DFT results

With LDA, we obtain for a neutral O vacancy defect (Va_O) in rutile VO₂ (P4₂/mnm, tetragonal) (24-atom cell, O-rich) an E_f of 4.33 eV. Calculations on a neutral O vacancy defect (v_O) in TiO₂ (P6₂22, hexagonal) (27-atom cell, O-rich) with LDA yield an E_f of 6.50 eV. Calculations on neutral antisite Zn on the Cd sublattice (Zn_Cd) in ordered Cd₀.₂₅Hg₀.₂₅Zn₀.₅S (P3m1, trigonal) (32-atom cell, from the pure elements) with PBEsol yield an E_f of -0.42 eV. Calculations on a neutral Ga vacancy (site 2 of 3) in Y2CoGa8 (P4/mmm) (33-atom cell, from the pure elements) with r2SCAN (remark: doubtful: it includes the strain energy of another functional's geometry) yield an E_f of 0.81 eV. With LDA, we obtain for a neutral Cu vacancy defect (v_Cu) in CuInPI (I2₁2₁2₁, orthorhombic) (32-atom cell, from the pure elements) (remark: doubtful: it includes the strain energy of another functional's geometry) an E_f of 0.88 eV. With PET-OMAD-S (machine-learned potential), we obtain for a neutral N vacancy defect (v_N) (site 4 of 4) in CrMoN₂ (P3m1, trigonal) (32-atom cell, from the pure elements) an E_f of 1.79 eV. With PBE, we obtain for a neutral O vacancy defect (v_O) (next to 1 Si) in ordered Zn₂Sn₀.₅Si₀.₅O₄ (I4̄, tetragonal) (28-atom cell, from the pure elements) (remark: doubtful: it includes the strain energy of another functional's geometry) an E_f of 4.68 eV. Calculations on a neutral Ge vacancy (site 2 of 7) in Ge7Si5 (P1) (24-atom cell, Si-rich) with PBE yield an E_f of 2.97 eV. Calculations on a neutral O interstitial (Oᵢ) in RhO₂ (P4₂/mnm, tetragonal) (24-atom cell, O-rich) with PBEsol yield an E_f of 2.99 eV. Calculations on neutral antisite Te on the Se sublattice (Te_Se) (site 1 of 2) in ordered In₀.₇₅Ga₀.₂₅Te₀.₅Se₀.₅ (P3m1, trigonal) (32-atom cell, from the pure elements) with BLYP+D3 (remark: doubtful: it includes the strain energy of another functional's geometry) yield an E_f of 0.61 eV. With SCC-DFTB (tight binding), we obtain for a neutral Ag vacancy (site 2 of 2) in Ag (C2/m) (27-atom cell, from the pure elements) an E_f of 1.21 eV. With AM05, we obtain for neutral antisite Ag on the Au sublattice (Ag_Au) in AuAg₃ (Cmmm, orthorhombic) (32-atom cell, Au-rich) (remark: doubtful: it includes the strain energy of another functional's geometry) an E_f of 0.12 eV. Calculations on a neutral Sc vacancy (site 1 of 3) in Sc6InN7 (R-3m) (42-atom cell, from the pure elements) with PBEsol yield an E_f of 9.73 eV. Calculations on a neutral vanadium vacancy defect (Va_V) in KSc₃VP₄ (P4̄3m, cubic) (36-atom cell, from the pure elements) with LDA yield an E_f of 1.35 eV. Calculations on a neutral Te vacancy defect (v_Te) (next to 3 Ge and 3 Sb) in a sheet of GeSb₂SeTe₃ (28-atom cell, from the pure elements) with PBEsol (remark: doubtful) yield an E_f of 1.68 eV. With rVV10, we obtain for neutral F in an interstitial position (Fᵢ) in Mo₃ReS₇Te (P3m1, trigonal) (36-atom cell, from the pure elements) an E_f of -2.29 eV. With LAK, we obtain for a neutral Se vacancy defect (v_Se) in BaPbSSe (R3m, rhombohedral) (28-atom cell, from the pure elements) (remark: doubtful: it includes the strain energy of another functional's geometry) an E_f of 3.27 eV. With PBE, we obtain for neutral H in an interstitial position (Hᵢ) in rock-salt PbS (32-atom cell, Pb-rich) an E_f of 1.33 eV. With TPSS, we obtain for neutral B in an interstitial position (Bᵢ) in epsilon-ZrH₂ (24-atom cell, H-rich) (remark: doubtful: it includes the strain energy of another functional's geometry) an E_f of 1.77 eV. Calculations on a neutral F interstitial in GeSi4C (P3m1) (24-atom cell, from the pure elements) with SevenNet-l3i5 (machine-learned potential) (remark: doubtful) yield an E_f of -2.31 eV. Calculations on a neutral N vacancy defect (v_N) (next to 4 Mo and 2 W) in ordered W₀.₅Mo₀.₅N (Pmm2, orthorhombic) (32-atom cell, from the pure elements) with r2SCAN (remark: doubtful: it includes the strain energy of another functional's geometry) yield an E_f of 0.02 eV. Calculations on a neutral lattice vacancy (v_Ru) in Ru (36-atom cell, from the pure elements) with GFN1-xTB (tight binding) yield an E_f of 0.82 eV. Calculations on a neutral Al vacancy defect (v_Al) in NiAl₄ (C2/m, monoclinic) (30-atom cell, Ni-rich) with PET-OMat-S (machine-learned potential) yield an E_f of 0.07 eV. Calculations on a neutral W vacancy defect (Va_W) in WVS₂Se₂ (P6̄m2, hexagonal) (24-atom cell, from the pure elements) with PBE+D3(BJ) yield an E_f of 4.60 eV. Calculations on a neutral Fe-on-Pd antisite in FePd (R-3m) (32-atom cell, Fe-rich) with PBE yield an E_f of 0.24 eV. Calculations on a neutral S vacancy (site 2 of 4) in Cd3Zn2S4Se (Cm) (30-atom cell, from the pure elements) with SevenNet-l3i5 (machine-learned potential) yield an E_f of 3.11 eV. With BLYP+D3, we obtain for a neutral Se vacancy defect (v_Se) (next to 6 Sb) in BiSb₃Se₃Te₃ (Cm, monoclinic) (30-atom cell, from the pure elements) (remark: doubtful: it includes the strain energy of another functional's geometry) an E_f of 1.99 eV. With r2SCAN, we obtain for a neutral Ga vacancy defect (v_Ga) (next to 4 P) in ordered Al₀.₂₅In₀.₂₅Ga₀.₅P₀.₇₅As₀.₂₅ (Pm, monoclinic) (32-atom cell, from the pure elements) (remark: doubtful: it includes the strain energy of another functional's geometry) an E_f of 4.66 eV. With rev-vdW-DF2, we obtain for a neutral Mo interstitial in WMoSSe3 (P3m1) (24-atom cell, from the pure elements) an E_f of 2.74 eV. With optB86b-vdW, we obtain for a neutral S vacancy defect (v_S) (site 3 of 3) in Pb₆S₅Se (P2/m, monoclinic) (24-atom cell, from the pure elements) (remark: doubtful: it includes the strain energy of another functional's geometry) an E_f of 2.58 eV. Calculations on a neutral O vacancy defect (v_O) (site 6 of 8) in ordered BeAl₁.₅Ga₀.₅O₄ (Pm, monoclinic) (42-atom cell, from the pure elements) with PW91 (remark: doubtful: it includes the strain energy of another functional's geometry) yield an E_f of 6.70 eV. With PET-OMat-S (machine-learned potential), we obtain for neutral antisite Si on the Ni sublattice (Si_Ni) in B31 NiSi (32-atom cell, Ni-rich) an E_f of 3.49 eV.